Relaxed structures from a DFT study of interstitial Ni at the As core of the Lomer edge dislocation in GaAs (F-43m)

They can include metastable forms and reference structures, such as a clean host or a free molecule. Learned potentials proposed many of the starting structures, and made any amorphous part.

The defect in the dipole's cell (As280Ga280Ni, charge +1, net moment 0.5 μB), relaxed in r2SCAN:
561
Lattice="19.9079 -20.1493 -2.0116 19.9108 20.1493 1.9971 0 0 16.0337" pbc="T T T"
Ga 32.544 -6.366 -0.076
Ga 19.965 -17.995 -0.003
As 22.055 -16.562 -0.009
As 18.091 -16.497 0.001
Ga 20.443 -12.252 -0.008
Ga 24.432 -12.29 -0.012
Ga 16.548 -12.142 -0.004
Ga 12.633 -11.979 -0.002
As 26.509 -10.893 -0.013
As 18.534 -10.755 -0.006
As 22.455 -10.817 -0.01
As 10.617 -10.673 -0.002
As 14.639 -10.678 -0.005
Ga 8.626 -6.674 0
Ga 12.6 -6.675 -0.005
Ga 16.501 -6.566 -0.006
Ga 20.366 -6.482 -0.008
Ga 24.361 -6.479 -0.009
Ga 28.387 -6.465 -0.027
As 10.616 -5.364 -0.003
As 6.721 -5.225 -0.002
As 14.507 -5.225 -0.005
As 18.356 -5.038 -0.008
As 22.31 -5.03 -0.009
As 26.334 -4.985 -0.008
As 34.689 -4.889 -0.046
Ga 9.4 -1.241 -0.005
Ga 11.833 -1.244 -0.003
Ga 5.561 -0.822 -0.002
Ga 15.679 -0.824 -0.007
Ga 1.559 -0.737 0
Ga 19.692 -0.743 -0.007
Ga 23.726 -0.699 -0.006
Ga 37.363 -0.676 -0.005
Ga 27.812 -0.614 0.011
Ga 33.327 -0.587 0.023
As 30.393 -4.884 0.108
As 19.56 -19.397 1.998
Ga 18.299 -15.089 2.005
Ga 22.263 -15.141 1.996
As 20.334 -13.67 1.999
As 24.35 -13.741 1.992
As 16.478 -13.517 2.002
Ga 18.533 -9.364 1.998
Ga 22.453 -9.373 1.995
Ga 26.489 -9.412 1.998
Ga 30.533 -9.39 1.975
Ga 10.615 -9.332 2.003
Ga 14.63 -9.334 1.999
As 8.607 -8.016 2.004
As 12.626 -8.017 2
As 16.581 -7.934 1.998
As 20.471 -7.903 1.996
As 24.46 -7.937 1.995
As 28.494 -7.898 2.003
Ga 10.611 -4.033 2
Ga 6.839 -3.864 2.003
Ga 14.389 -3.865 1.998
Ga 18.162 -3.627 1.996
Ga 22.128 -3.599 1.996
Ga 26.212 -3.524 1.999
Ga 34.835 -3.491 1.996
Ga 30.497 -3.316 2.037
As 8.789 -2.516 1.997
As 12.44 -2.518 2.003
As 5.118 -2.214 2
As 16.113 -2.214 1.998
As 20.048 -2.148 1.997
As 24.054 -2.118 1.997
As 37.004 -2.1 1.993
As 28.198 -2.007 2.017
As 32.83 -2.006 2.003
Ga 8.19 1.908 1.998
Ga 13.045 1.906 1.999
Ga 4.064 2.099 2.002
Ga 17.177 2.096 1.997
Ga 21.191 2.146 1.997
Ga 25.128 2.21 1.999
Ga 35.949 2.228 2.012
Ga 28.8 2.677 1.997
Ga 32.266 2.681 1.997
As 10.62 3.104 1.997
As 6.248 3.465 1.998
As 14.991 3.462 1.998
As 19.097 3.582 1.998
As 23.068 3.64 1.998
As 26.776 3.93 1.996
As 34.288 3.936 2
As 30.531 4.278 1.998
Ga 8.601 7.714 1.996
Ga 12.634 7.717 1.993
Ga 16.706 7.864 1.996
Ga 20.697 7.9 1.998
Ga 24.595 8.007 1.998
Ga 28.512 8.17 1.997
As 10.617 9.239 1.993
As 14.628 9.266 1.993
As 18.684 9.337 1.997
As 22.608 9.395 1.998
As 26.505 9.471 1.998
Ga 24.635 13.584 1.999
Ga 16.74 13.687 1.982
Ga 20.761 13.674 1.999
As 18.813 15.129 1.992
As 22.779 15.112 1.995
Ga 19.953 -18.001 4.002
As 22.046 -16.566 3.998
As 18.075 -16.509 4.005
Ga 20.443 -12.25 4.002
Ga 24.432 -12.291 3.998
Ga 16.547 -12.142 4.006
Ga 12.632 -11.979 4.009
As 26.508 -10.896 3.999
As 18.533 -10.755 4.003
As 22.455 -10.816 3.999
As 10.616 -10.673 4.008
As 14.638 -10.678 4.005
Ga 8.627 -6.674 4.008
Ga 12.601 -6.675 4.003
Ga 16.504 -6.565 4.002
Ga 20.372 -6.48 4
Ga 24.377 -6.474 3.998
Ga 28.467 -6.373 3.994
Ga 32.583 -6.361 3.983
As 10.616 -5.364 4.005
As 6.723 -5.225 4.007
As 14.508 -5.225 4.003
As 18.36 -5.038 4.001
As 22.32 -5.029 4
As 26.353 -4.977 4
As 34.696 -4.964 3.99
As 30.522 -4.843 4.012
Ga 9.396 -1.242 4.003
Ga 11.83 -1.243 4.005
Ga 5.551 -0.824 4.005
Ga 15.678 -0.824 4.001
Ga 1.541 -0.741 4.006
Ga 19.692 -0.743 4.001
Ga 23.726 -0.698 4.002
Ga 37.33 -0.688 3.999
Ga 27.802 -0.605 4.015
Ga 33.236 -0.617 4.011
As 7.749 0.525 4.001
As 13.483 0.523 4.004
As 3.678 0.695 4.005
As 17.556 0.693 4.001
As 21.585 0.746 4.001
As 25.613 0.826 4.007
As 35.435 0.827 4.005
As 29.285 1.346 4.006
As 31.773 1.349 4.006
Ga 10.62 4.632 4
Ga 6.408 4.908 4.003
Ga 14.828 4.907 4.001
Ga 18.88 5.007 4.001
Ga 22.848 5.056 4.002
Ga 26.682 5.304 4.001
Ga 34.374 5.308 4.003
Ga 30.528 5.576 4.003
As 8.586 6.211 4
As 12.652 6.212 3.999
As 16.792 6.409 4.001
As 20.811 6.477 4.002
As 24.667 6.63 4.002
As 28.518 6.837 4.002
As 32.536 6.839 4.001
Ga 14.632 10.769 3.99
Ga 18.678 10.788 3.998
Ga 22.606 10.788 4.002
Ga 26.511 10.816 4.003
As 16.668 12.231 3.993
As 20.667 12.249 4.001
As 24.561 12.215 4.002
As 12.633 12.311 3.97
Ga 22.979 16.523 4
Ga 19.011 16.558 3.999
As 21.096 18.005 3.998
As 19.556 -19.401 6.005
Ga 18.293 -15.095 6.008
Ga 22.261 -15.143 6
As 20.33 -13.674 6.004
As 24.348 -13.745 5.998
As 16.476 -13.519 6.01
Ga 18.535 -9.362 6.006
Ga 22.458 -9.371 6.002
Ga 26.501 -9.398 5.997
Ga 10.616 -9.33 6.011
Ga 14.631 -9.332 6.008
As 8.607 -8.015 6.012
As 12.626 -8.016 6.008
As 16.582 -7.933 6.006
As 20.474 -7.902 6.004
As 24.465 -7.933 6.001
As 28.511 -7.879 5.991
Ga 10.611 -4.033 6.008
Ga 6.838 -3.864 6.011
Ga 14.389 -3.864 6.006
Ga 18.164 -3.627 6.005
Ga 22.132 -3.598 6.004
Ga 26.221 -3.519 6.004
Ga 34.831 -3.515 6
Ga 30.527 -3.359 6.015
As 8.788 -2.516 6.006
As 12.44 -2.518 6.011
As 5.116 -2.215 6.009
As 16.114 -2.214 6.006
As 20.05 -2.148 6.005
As 24.058 -2.117 6.004
As 36.993 -2.112 5.999
As 28.22 -2.02 6.008
As 32.828 -2.02 6.015
Ga 8.186 1.906 6.006
Ga 13.044 1.906 6.006
Ga 4.056 2.097 6.009
Ga 17.176 2.096 6.005
Ga 21.19 2.147 6.005
Ga 25.124 2.212 6.01
Ga 35.925 2.208 6.009
Ga 28.795 2.683 6.009
Ga 32.261 2.683 6.01
As 10.618 3.103 6.005
As 6.244 3.464 6.005
As 14.99 3.462 6.006
As 19.095 3.583 6.006
As 23.065 3.642 6.008
As 26.771 3.934 6.008
As 34.283 3.935 6.007
As 30.528 4.28 6.01
Ga 8.607 7.72 6.001
Ga 12.635 7.721 6.001
Ga 16.703 7.869 6.002
Ga 20.696 7.901 6.005
Ga 24.595 8.007 6.007
Ga 28.512 8.169 6.008
As 10.622 9.25 5.994
As 14.626 9.273 5.995
As 18.683 9.339 6.002
As 22.608 9.394 6.006
As 26.505 9.47 6.008
Ga 24.637 13.584 6.006
Ga 16.761 13.686 6.002
Ga 20.768 13.673 6.005
As 18.822 15.125 6.003
As 22.782 15.111 6.004
Ga 19.961 -17.996 8.004
As 22.051 -16.563 8.003
As 18.078 -16.51 8.011
Ga 20.443 -12.252 8.007
Ga 24.432 -12.292 8
Ga 16.548 -12.142 8.012
Ga 12.633 -11.978 8.016
As 26.509 -10.896 7.995
As 18.534 -10.755 8.01
As 22.455 -10.817 8.004
As 10.617 -10.672 8.016
As 14.64 -10.677 8.012
Ga 8.627 -6.674 8.016
Ga 12.601 -6.674 8.011
Ga 16.504 -6.565 8.01
Ga 20.372 -6.479 8.008
Ga 24.378 -6.474 8.005
Ga 28.466 -6.384 7.995
Ga 32.583 -6.378 7.998
As 10.616 -5.364 8.013
As 6.723 -5.224 8.015
As 14.508 -5.225 8.011
As 18.36 -5.038 8.009
As 22.32 -5.029 8.007
As 26.354 -4.979 8.004
As 34.695 -4.975 8
As 30.521 -4.86 8.005
Ga 9.396 -1.242 8.011
Ga 11.83 -1.243 8.013
Ga 5.551 -0.824 8.013
Ga 15.678 -0.824 8.009
Ga 1.539 -0.741 8.014
Ga 19.692 -0.743 8.008
Ga 23.727 -0.698 8.008
Ga 37.324 -0.696 8.005
Ga 27.814 -0.617 8.007
Ga 33.231 -0.625 8.023
As 7.748 0.525 8.009
As 13.483 0.523 8.012
As 3.677 0.695 8.013
As 17.556 0.693 8.009
As 21.586 0.746 8.009
As 25.619 0.821 8.011
As 35.429 0.82 8.014
As 29.283 1.343 8.013
As 31.771 1.343 8.015
Ga 10.62 4.633 8.007
Ga 6.409 4.909 8.008
Ga 14.828 4.908 8.008
Ga 18.879 5.008 8.009
Ga 22.847 5.057 8.011
Ga 26.682 5.304 8.013
Ga 34.373 5.304 8.012
Ga 30.53 5.573 8.018
As 8.588 6.213 8.005
As 12.652 6.213 8.005
As 16.79 6.412 8.007
As 20.81 6.478 8.01
As 24.667 6.63 8.012
As 28.52 6.835 8.014
As 32.537 6.837 8.011
Ga 10.622 10.75 8.001
Ga 14.64 10.759 8.003
Ga 18.683 10.782 8.008
Ga 22.606 10.788 8.01
Ga 26.511 10.817 8.011
As 16.677 12.222 8.004
As 20.668 12.249 8.009
As 24.561 12.216 8.01
As 12.631 12.281 7.997
Ga 22.977 16.523 8.009
Ga 19.009 16.555 8.009
As 21.092 18.003 8.008
As 19.578 -19.389 10.007
Ga 18.297 -15.093 10.013
Ga 22.263 -15.142 10.008
As 20.333 -13.673 10.011
As 24.35 -13.743 10.005
As 16.478 -13.519 10.016
Ga 18.534 -9.363 10.013
Ga 22.455 -9.373 10.008
Ga 26.491 -9.412 9.996
Ga 10.616 -9.33 10.019
Ga 14.631 -9.332 10.016
As 8.607 -8.015 10.021
As 12.627 -8.016 10.016
As 16.582 -7.933 10.014
As 20.472 -7.903 10.012
As 24.461 -7.937 10.006
As 28.496 -7.903 9.983
Ga 10.612 -4.033 10.017
Ga 6.84 -3.864 10.02
Ga 14.389 -3.865 10.014
Ga 18.163 -3.627 10.013
Ga 22.129 -3.599 10.011
Ga 26.212 -3.525 10.008
Ga 34.836 -3.526 10.008
Ga 30.5 -3.37 10.006
As 8.789 -2.516 10.015
As 12.441 -2.518 10.019
As 5.118 -2.214 10.018
As 16.114 -2.214 10.014
As 20.049 -2.148 10.013
As 24.054 -2.118 10.011
As 36.996 -2.111 10.01
As 28.211 -2.026 10.008
As 32.82 -2.044 10.02
Ga 8.189 1.907 10.013
Ga 13.045 1.906 10.014
Ga 4.061 2.099 10.015
Ga 17.177 2.096 10.012
Ga 21.19 2.147 10.012
Ga 25.127 2.209 10.014
Ga 35.929 2.206 10.018
Ga 28.797 2.675 10.022
Ga 32.266 2.668 10.026
As 10.619 3.103 10.011
As 6.247 3.465 10.011
As 14.991 3.462 10.013
As 19.096 3.583 10.013
As 23.067 3.64 10.015
As 26.775 3.93 10.017
As 34.284 3.93 10.016
As 30.533 4.27 10.022
Ga 8.605 7.716 10.01
Ga 12.635 7.719 10.009
Ga 16.706 7.866 10.012
Ga 20.698 7.899 10.014
Ga 24.595 8.007 10.016
Ga 28.512 8.171 10.016
As 10.62 9.243 10.006
As 14.628 9.269 10.009
As 18.686 9.335 10.013
As 22.609 9.394 10.015
As 26.505 9.472 10.016
Ga 24.637 13.585 10.014
Ga 16.764 13.681 10.01
Ga 20.769 13.673 10.014
As 18.822 15.124 10.013
As 22.782 15.111 10.013
Ga 19.965 -17.995 12.016
As 22.055 -16.562 12.014
As 18.086 -16.504 12.018
Ga 20.443 -12.252 12.016
Ga 24.431 -12.292 12.01
Ga 16.548 -12.143 12.02
Ga 12.633 -11.978 12.024
As 26.507 -10.897 12.004
As 18.534 -10.755 12.018
As 22.455 -10.817 12.013
As 10.617 -10.672 12.024
As 14.64 -10.677 12.02
Ga 8.628 -6.674 12.025
Ga 12.601 -6.675 12.019
Ga 16.502 -6.566 12.018
Ga 20.367 -6.481 12.016
Ga 24.367 -6.479 12.011
Ga 28.434 -6.412 11.973
Ga 32.57 -6.358 12.026
As 10.617 -5.364 12.022
As 6.724 -5.225 12.024
As 14.508 -5.225 12.019
As 18.357 -5.038 12.017
As 22.313 -5.031 12.015
As 26.339 -4.986 12.008
As 34.704 -4.959 12.022
As 30.459 -4.894 11.98
Ga 9.4 -1.241 12.02
Ga 11.833 -1.243 12.021
Ga 5.559 -0.822 12.02
Ga 15.678 -0.824 12.018
Ga 1.556 -0.737 12.02
Ga 19.691 -0.743 12.016
Ga 23.724 -0.699 12.014
Ga 33.247 -0.655 12.024
Ga 37.357 -0.675 12.001
Ga 27.808 -0.617 12.002
As 7.754 0.527 12.018
As 13.484 0.524 12.02
As 3.688 0.698 12.02
As 17.556 0.694 12.017
As 21.585 0.746 12.017
As 25.617 0.819 12.017
As 35.442 0.817 12.022
As 29.291 1.332 12.025
As 31.783 1.322 12.032
Ga 10.62 4.631 12.015
Ga 6.408 4.907 12.016
Ga 14.829 4.906 12.016
Ga 18.882 5.006 12.017
Ga 22.849 5.055 12.019
Ga 26.683 5.303 12.021
Ga 34.375 5.305 12.017
Ga 30.529 5.575 12.021
As 8.585 6.208 12.012
As 12.653 6.21 12.012
As 16.794 6.407 12.015
As 20.812 6.476 12.019
As 24.668 6.63 12.02
As 28.52 6.836 12.02
As 32.538 6.838 12.017
Ga 10.622 10.747 12.01
Ga 14.637 10.761 12.014
Ga 18.684 10.781 12.017
Ga 22.607 10.787 12.018
Ga 26.511 10.817 12.019
As 16.678 12.22 12.014
As 20.669 12.248 12.017
As 24.561 12.216 12.018
As 12.629 12.286 12.022
Ga 22.979 16.523 12.017
Ga 19.013 16.556 12.018
As 21.095 18.004 12.016
As 19.583 -19.389 14.025
Ga 18.298 -15.091 14.024
Ga 22.264 -15.141 14.019
As 20.334 -13.672 14.021
As 24.351 -13.742 14.016
As 16.479 -13.517 14.025
Ga 18.533 -9.364 14.022
Ga 22.453 -9.374 14.018
Ga 26.488 -9.414 14.01
Ga 10.615 -9.331 14.028
Ga 14.631 -9.333 14.024
As 8.606 -8.015 14.029
As 12.626 -8.016 14.024
As 16.581 -7.933 14.023
As 20.471 -7.903 14.02
As 24.459 -7.936 14.017
As 28.5 -7.905 13.985
Ga 10.616 -4.033 14.026
Ga 6.848 -3.865 14.028
Ga 14.39 -3.865 14.023
Ga 18.16 -3.628 14.021
Ga 22.119 -3.601 14.02
Ga 26.178 -3.537 14.016
Ga 30.249 -3.496 14.021
Ga 34.966 -3.446 13.986
As 8.795 -2.516 14.023
As 12.443 -2.517 14.028
As 5.133 -2.212 14.026
As 16.113 -2.214 14.023
As 20.044 -2.147 14.021
As 24.041 -2.119 14.021
As 37.099 -2.078 14.01
As 28.155 -2.02 14.021
Ga 8.191 1.908 14.022
Ga 13.046 1.906 14.023
Ga 4.064 2.1 14.025
Ga 17.177 2.096 14.021
Ga 21.192 2.146 14.021
Ga 25.13 2.207 14.023
Ga 35.94 2.216 14.018
Ga 28.801 2.673 14.026
Ga 32.268 2.675 14.029
As 10.62 3.104 14.021
As 6.249 3.466 14.021
As 14.991 3.462 14.023
As 19.097 3.582 14.023
As 23.069 3.638 14.024
As 26.778 3.928 14.024
As 34.288 3.933 14.022
As 30.533 4.273 14.023
Ga 8.601 7.71 14.016
Ga 12.635 7.713 14.016
Ga 16.708 7.861 14.018
Ga 20.697 7.9 14.023
Ga 24.595 8.008 14.024
Ga 28.512 8.171 14.023
As 10.616 9.232 14.008
As 14.63 9.259 14.012
As 18.684 9.336 14.023
As 22.608 9.395 14.023
As 26.505 9.472 14.024
Ga 24.639 13.584 14.022
Ga 16.761 13.686 14.014
Ga 20.771 13.672 14.021
As 18.828 15.125 14.022
As 22.785 15.112 14.022
As 32.985 -1.997 14.091
Ni 32.262 -4.029 15.065
As 7.755 0.527 16.027
As 13.485 0.523 16.029
As 3.69 0.699 16.031
As 17.556 0.693 16.027
As 21.586 0.746 16.026
As 25.619 0.819 16.029
As 35.482 0.854 16.044
As 29.298 1.334 16.028
As 31.791 1.336 16.031
Ga 10.62 4.632 16.025
Ga 6.409 4.908 16.027
Ga 14.829 4.906 16.026
Ga 18.881 5.006 16.026
Ga 22.849 5.055 16.027
Ga 26.683 5.304 16.027
Ga 34.377 5.305 16.027
Ga 30.53 5.574 16.026
As 8.586 6.21 16.024
As 12.652 6.21 16.023
As 16.793 6.409 16.026
As 20.812 6.476 16.028
As 24.668 6.63 16.027
As 28.52 6.836 16.026
As 32.538 6.837 16.025
Ga 10.616 10.726 16.013
Ga 14.64 10.744 16.015
Ga 18.68 10.784 16.027
Ga 22.605 10.789 16.028
Ga 26.51 10.817 16.028
As 16.667 12.221 16.017
As 24.56 12.216 16.027
As 12.625 12.25 16.005
As 20.665 12.25 16.027
Ga 23.001 16.523 16.025
Ga 19.067 16.558 16.023
As 21.13 18.01 16.024
